Simulation summary

Crystal  System  Theory  Remark  Result
hydroxylated (101) surface of α-cristobalite SiO2 with 4.9 single silanol groups nm⁻²  etch step (*O)Si(OH)3 + H2O(g) + H2O(g) → *OH + H2O(g) + Si(OH)4(g) (H2O breaking the last Si-O back bond, with a second H2O as the proton's relay; once the site has reacted with 2 H2O), 1.63 nm² surface cell  r2SCAN+rVV10  this method missed its lab check on barriers; a higher saddle may lie on the way; the saddle covers only a later part of the step; the saddle covers only part of the step  reverse activation energy from the adsorbed products 2.00 eV
bare TiN(100) slab  reaction Ru(dmbd)(CO)3 → Ru(CO)3* + dmbd* (Ru(dmbd)(CO)3 = tricarbonyl(2,3-dimethylbutadiene)ruthenium) at a full inhibitor layer of butanal (bound by butanal → C4H7O* + ½ H2; 5.6 per nm²), 1.78 nm² supercell  optB88-vdW//r2SCAN+rVV10  not checked against measurements; from a constrained structure, not a true saddle; the inhibitors move aside, over an unknown barrier  transition-state energy referenced to the reactants at infinite separation 4.71 eV; energy barrier with respect to the adsorbed state 5.58 eV; shift of the transition-state energy by the inhibitor, inhibited less uninhibited surface, each at its best site 5.63 eV
gas-phase dissociation InMeF⁺ → InF + CH3⁺  -  ωB97M-V//ωB97X-D3(BJ)  not checked against measurements  energy of dissociation at 0 K 3.09 eV
gas-phase oxidative-addition pathway from Ni(PF3)3 + HI to NiHI(PF3)3  -  transition-state theory with Eckart tunneling on ωB97M-V//ωB97X-D3(BJ)  this method missed its lab check on rates; in ωB97M-V at 300 °C it's limited by collisions, so only an upper bound; overstated, as the saddle lies below the reactants; may be far slower at low pressure  log10 rate constant (cm3 molecule-1 s-1, 100 °C, high-P limit) -9.6; log10 rate constant (cm3 molecule-1 s-1, 200 °C, high-P limit) -9.6; log10 rate constant (cm3 molecule-1 s-1, 300 °C, high-P limit) -9.7; log10 rate constant (cm3 molecule-1 s-1, 400 °C, high-P limit) -10.0
wurtzite Al0.83Sc0.17N with Lu on 2.08% of the cation sites  stress-free, one quasi-random Al39Sc8LuN48 cell  r2SCAN meta-GGA  -  static dielectric constant perpendicular to c at fixed strain 8.75; static k value along c at fixed strain 10.98
gaseous B(NH2)3  name: triaminoborane  CCSD(T)//ωB97X-D3(BJ)  -  vertical ionization energy 9.21 eV
a-Si3N4 with an areal density of 4.3 per nm² for NH2 and 4.3 per nm² for NH  reaction Hf(NEtMe)4 → HfC12H32N4* (in which the surface's N-Si bond parts; Hf(NEtMe)4 = tetrakis(ethylmethylamido)hafnium), 2.33 nm² supercell  HSE06-D3(BJ)//r2SCAN+rVV10  r2SCAN+rVV10 missed its lab check on barriers; its edge-sharing tetrahedra may be unusually reactive; one patch of a glass that a learned potential made; other bonds change too; the slab has a lower form  energy barrier with respect to the adsorbed state 1.46 eV; transition-state energy referenced to the reactants at infinite separation 0.10 eV
the C54 TiSi2(001) / 3 atomic planes of Ta-terminated rock-salt TaN(111) / bcc Mo(110) junction  listed from the bottom up, matched at 6:14:16 surface cells, strained by up to 2.5%, each crystal's close-packed rows turned from the last one's by 18° then 0°, with a the shortest axis and c the longest  r2SCAN meta-GGA  an idealized interface  TaN/upper Mo interfacial interlayer spacing 2.31 angstrom; smallest nitrogen-molybdenum distance between the TaN and the upper Mo 3.64 angstrom; smallest tantalum-molybdenum distance between the TaN and the upper Mo 2.72 angstrom
a-InGaZnO (In:Ga:Zn = 2:1:3)  O atom (neighbours Zn at 1.96 Å (which has 3 O), Zn at 1.97 Å (4 O), In at 2.20 Å (4 O); 2.6 Å from the defect) at an O vacancy (charge +1; the missing O was bonded to 1 In and 2 Zn; nearest metals Zn at 1.6 Å, In at 2.0 Å, Zn at 2.5 Å, Zn at 3.3 Å and Zn at 3.4 Å)  LAK on r2SCAN geometries  not checked against measurements; a learned potential made the glass; the structure isn't a minimum in HSE06; it may ionize in a larger cell; this form is never the stable one in HSE06  ¹⁷O isotropic hyperfine coupling constant -119 MHz; smallest-magnitude principal value of the ¹⁷O hyperfine tensor -99.0 MHz; intermediate-magnitude principal value of the ¹⁷O hyperfine tensor -99.0 MHz; ¹⁷O hyperfine coupling A_zz (largest-magnitude principal value) -159 MHz
rutile germanium dioxide  Sn-on-Ge substitution, charge state q = 0  DFT (PBEsol)  -  tin–oxygen distance for the 4 closest oxygen neighbors 2.01 angstrom; Sn–O stretching force constant for the 4 nearest O neighbors 11.5 eV/Å²; distance from Sn to each of its 5th through 6th closest O neighbors 2.02 angstrom; radial spring constant between tin and the 5th to 6th closest oxygen atoms 10.3 eV/Å²
amorphous In-Ga-Zn oxide (In:Ga:Zn = 1:1:2)  H that isn't a hydroxyl's at an O vacancy holding one H (charge 0; with one electron trapped on metals)  HSE06 on r2SCAN geometries  not checked against measurements; a learned potential made the glass; such forms are almost never the stable ones; most sites may ionize in a larger cell  ¹H isotropic hyperfine coupling a_iso averaged over 12 sites 25 MHz; minimum isotropic ¹H hyperfine coupling constant over 12 sites 3 MHz; isotropic ¹H HFCC (max. of 12 sites) 114 MHz; SD (1σ) of ¹H a_iso over 12 sites 32 MHz
anatase TiO2/SnO2 (001) superlattice  3 and 1 cation planes in turn, stress-free, space group P-4m2, the ideal anatase cell's axes a ≤ b, single domain at 0 K and fixed strain  r2SCAN+rVV10 with PBEsol's Born charges and ε∞  this method missed its lab check  secant permittivity along the layer normal between ±1 MV/cm 18.2; dielectric polarisation induced along the layer normal by a 1 MV cm⁻¹ field 1.53 μC/cm²; energy storage density (ESD) for a cross-plane field of 1 MV/cm 0.76 J/cm³